Calculated properties

Formula & Space group & System & Functional & Remark & Result \\
\hline
rhombohedral Cd4Zn3S5Te2 & R3m, #160 & under 4.5 GPa & DFT (r2SCAN) & without LO-TO splitting & top optical phonon 349 cm-1 \\
tetragonal MnGa2 & P4/mmm, #123 & - & DFT (r2SCAN) & - & lowest optical phonon at the zone centre (negative if imaginary) 121.6 cm⁻¹ \\
Rb2AuBr & Fm-3m & on the lattice of Cs2AuBr & DFT (PBEsol) & - & lowest optical phonon at the zone centre (negative if imaginary) 41.57 cm⁻¹ \\
trigonal ZrTiN2 & P-3m1, #164 & - & AM05 & - & volume 10.5 Å³/atom \\